DFT results

bare Co(0001), Ta atom (in Cl4Ta; bonded to 4 Cl, and to 2 Co of the surface) of the adsorbed product of the step TaCl5 → TaCl4* + Cl*, coverage 1.19 per nm² by RPBE ΔSCF on r2SCAN+rVV10 geometries (remark: its lab check passed, but had no case like this; its calibration, in a metal, may not carry over; the product may have lower forms; about the mean of a spin-split line; less sure for a transition metal in a compound) => Ta 4f7/2 binding energy (referenced to the Fermi level, calibrated to one measured line) 23.89 eV
bare cubic TaN(100), distorted, surface Ta atom (bonded to 5 N, and to N of the adsorbate; 0.5 Å below the adsorbate-free surface's top heavy atom; one of 3 alike) beside intact adsorbed benzotriazole, coverage 0.65 per nm² by PBEsol ΔSCF on r2SCAN+rVV10 geometries (remark: its lab check passed, but had no case like this; the thin slab distorts; the surface is metastable, as it has a lower form; the slab is probably too thin, so it may be 0.4 eV off; its calibration, in a metal, may not carry over) => Ta 4f7/2 binding energy (referenced to the Fermi level, calibrated to one measured line) 23.73 eV
adsorbate-free Ta(110), surface Ta atom (bonded to H and 10 Ta, and to B of the adsorbate; level with the adsorbate-free surface's top heavy atom; one of 2 alike) beside reacted B2H6 (split into 2 × BH2 (on Ta) and 2 × H (on Ta)), adsorbed at a surface density of 0.81 × 10¹⁴ per cm² by RPBE ΔSCF on r2SCAN+rVV10 geometries (remark: its lab check passed, but had no case like this; other products may be lower) => Ta 4f7/2 binding energy (referenced to the Fermi level, calibrated to one measured line) 21.87 eV, binding energy offset of the tantalum 4f7/2 photoemission peak from the substrate's own peak 0.31 eV
bare monoclinic HfO2(-111), Ta atom (in F4Ta; bonded to 4 F, and to 3 O of the surface) of reacted TaF5 (split into F4Ta (on Hf and O) and F (on Hf)), coverage 0.76 per nm² by PBEsol ΔSCF on r2SCAN+rVV10 geometries (remark: its lab check passed, but had no case like this; its calibration, in a metal, may not carry over; other products may be lower; less sure for a transition metal in a compound) => E_B(Ta 4f7/2) (adsorbate-free surface E_vac = 0, calibrated to one experimental line) 31.93 eV
bare Ge(100) slab with p(2×2) dimer buckling, Ta atom (in C8H24N4Ta; bonded to 4 N, and to Ge of the surface) of reacted Ta(NMe2)5 (split into C8H24N4Ta (on Ge) and C2H6N (on Ge)), adsorbed at a surface density of 0.78 × 10¹⁴ per cm² by HSE06 ΔSCF on r2SCAN+rVV10 geometries (remark: its lab check passed, but had no case like this; its calibration, in a metal, may not carry over; other products may be lower; less sure, as electrons probably drifted into a level that the hole pulls down; less sure for a transition metal in a compound) => E_B(Ta 4f7/2) (adsorbate-free surface E_vac = 0, calibrated to one experimental line) 29.25 eV
fluorinated wurtzite ZnO(10-10), with 11.9 F per nm², Ta atom (in Cl4Ta; bonded to 4 Cl, and to O and F of the surface) of reacted TaCl5 (split into Cl4Ta (on F, O and Zn) and Cl (on Zn)), coverage 0.75 per nm² by PBEsol ΔSCF on r2SCAN+rVV10 geometries (remark: its lab check passed, but had no case like this; the surface is metastable, as it has a lower form; its calibration, in a metal, may not carry over; other products may be lower; less sure, as electrons probably drifted into a level that the hole pulls down; functionals disagree widely; less sure for a transition metal in a compound) => E_B(Ta 4f7/2) (adsorbate-free surface E_vac = 0, calibrated to one experimental line) 33.05 eV
hydroxylated anatase TiO2(001), with 4.7 terminal OH per nm², Ta atom (in C10H31N5Ta; bonded to 5 N, and to O of the surface) of reacted Ta(NMe2)5 (turned into C10H31N5Ta (with H from the slab, on O)), coverage 0.78 per nm² by PBEsol ΔSCF on r2SCAN+rVV10 geometries (remark: its lab check passed, but had no case like this; the real surface's full reconstruction is left out; its calibration, in a metal, may not carry over; other products may be lower; less sure for a transition metal in a compound) => E_B(Ta 4f7/2) (adsorbate-free surface E_vac = 0, calibrated to one experimental line) 29.31 eV
a-Al2O3 with OH coverage of 7.2 nm⁻², Ta atom (bonded to 4 N, and to O of the surface) of intact adsorbed Ta(NtBu)(NEt2)3, adsorbed at a surface density of 0.45 × 10¹⁴ per cm² by PBEsol ΔSCF on r2SCAN+rVV10 geometries (remark: its lab check passed, but had no case like this; one small patch, and a learned potential made the glass; the surface is metastable, as it has a lower form; its calibration, in a metal, may not carry over; at best metastable, as a reacted form is lower; less sure for a transition metal in a compound) => E_B(Ta 4f7/2) (adsorbate-free surface E_vac = 0, calibrated to one experimental line) 28.30 eV